fcc Cu(111) deposited on monoclinic Mg3P2O8(011) by r²SCAN+rVV10 (remark: this method failed a lab check: work of separation) => work of separation (WoS) 0.497 J/m2
tetragonal ZnGeAs2(100) deposited on orthorhombic Sr3Sn2O7(100) by r²SCAN+rVV10 => work of separation (WoS) 0.980 J/m2, shortest distance across the interface 1.84 Å, interfacial dipole 2.36 eV
Fm-3m CaO(100) on Cmcm CsCuO(100) by r²SCAN+rVV10 => work of separation (WoS) 0.542 J/m2, shortest distance across the interface 2.45 Å, interfacial dipole 0.498 eV
Pm-3m HoTl(110) on P63/mmc Ru(10-11), fit 2 by r²SCAN+rVV10 => work of separation (WoS) 3.74 J/m2, shortest distance across the interface 2.65 Å, contact potential difference Φ(film) − Φ(substrate) -1.21 eV
Fm-3m HfN(100) on Im-3m Mo(100) by r²SCAN+rVV10 => work of separation (WoS) 5.98 J/m2, shortest distance across the interface 2.21 Å, contact potential difference Φ(film) − Φ(substrate) -1.69 eV
hexagonal Mg(0001) deposited on hexagonal NaO(0001), coincidence cell 2 by r²SCAN+rVV10 (remark: this method failed a lab check: work of separation) => work of separation (WoS) 3.03 J/m2
trigonal MgI2(0001) deposited on trigonal CaMg2N2(0001) by r²SCAN+rVV10 => work of separation (WoS) 0.240 J/m2, shortest distance across the interface 3.27 Å, interfacial dipole -0.354 eV
cubic YN(100) deposited on tetragonal ZrO2(001), coincidence cell 3 by r²SCAN+rVV10 => work of separation (WoS) 1.38 J/m2, shortest distance across the interface 2.07 Å, interfacial dipole -1.86 eV
C15 NdPt2(110) deposited on tetragonal InGaSb2(100) [zincblende (110)] by r²SCAN+rVV10 (remark: this method failed a lab check: work of separation) => work of separation (WoS) 1.98 J/m2
fcc Cu(110) deposited on monoclinic SrNb2O6(010) by r²SCAN+rVV10 (remark: this method failed a lab check: work of separation) => work of separation (WoS) 1.12 J/m2
Sb(0001) deposited on Sn-terminated Ti2SnC(0001) by r²SCAN+rVV10 => interfacial cleavage energy 0.640 J/m2, Young contact angle θ_Y 0 deg, interfacial distance 2.90 Å
tetragonal CaO2(001) deposited on scheelite-type HfGeO4(112), coincidence cell 2 by r²SCAN+rVV10 => work of separation (WoS) 1.25 J/m2, shortest distance across the interface 1.91 Å, interfacial dipole -2.17 eV
Cmc21 Bi2GeO5(100) on Cmcm Ta3N5(110) by r²SCAN+rVV10 => work of separation (WoS) 1.78 J/m2, shortest distance across the interface 2.03 Å, interfacial dipole -1.80 eV
monoclinic ZrSe3(001) deposited on columbite CaNb2O6(010) by r²SCAN+rVV10 => work of separation (WoS) 0.331 J/m2, shortest distance across the interface 3.19 Å, interfacial dipole -0.327 eV
Sr(001) deposited on V2C(110) by r²SCAN+rVV10 => interfacial cleavage energy 2.00 J/m2, adhesion work (no more than twice the surface energy of the metal) 0.837 J/m2, Young contact angle θ_Y 0 deg, interfacial distance 1.93 Å
rhombohedral GaBO3(10-14) deposited on tetragonal Sr4P2O(001) by r²SCAN+rVV10 => work of separation (WoS) 1.02 J/m2, shortest distance across the interface 2.28 Å, interfacial dipole 0.425 eV
cubic RbF(100) deposited on tetragonal BaTiO3(100) by r²SCAN+rVV10 => work of separation (WoS) 1.74 J/m2, shortest distance across the interface 2.06 Å, interfacial dipole -2.66 eV
hexagonal Ho(10-10) deposited on antifluorite Ir2P(100) by r²SCAN+rVV10 => work of separation (WoS) 5.05 J/m2, shortest distance across the interface 2.59 Å, contact potential difference Φ(film) − Φ(substrate) -1.64 eV
cubic CuCl(110) deposited on tetragonal AgLaOS(001) by r²SCAN+rVV10 => work of separation (WoS) 0.550 J/m2, shortest distance across the interface 2.16 Å, interfacial dipole -0.697 eV
tetragonal RbAgO(110) deposited on scheelite CaWO4(001) by r²SCAN+rVV10 => work of separation (WoS) 0.420 J/m2, shortest distance across the interface 2.37 Å, interfacial dipole -2.04 eV
fcc Al(111) deposited on trigonal GaPO4(10-12), coincidence cell 2 by r²SCAN+rVV10 (remark: this method failed a lab check: work of separation) => work of separation (WoS) 1.68 J/m2
tetragonal AgGaS2(101) deposited on cubic PbTiO3(110) by r²SCAN+rVV10 => work of separation (WoS) 0.851 J/m2, shortest distance across the interface 1.83 Å, interfacial dipole 0.293 eV
P6/mmm YbSi2(11-21) on F-43m BAs(110) by r²SCAN+rVV10 (remark: this method failed a lab check: work of separation) => work of separation (WoS) 2.24 J/m2
Fm-3m Al(111) on P6/mmm LaCu2(0001) by r²SCAN+rVV10 => work of separation (WoS) 2.63 J/m2, shortest distance across the interface 2.38 Å, contact potential difference Φ(film) − Φ(substrate) -0.222 eV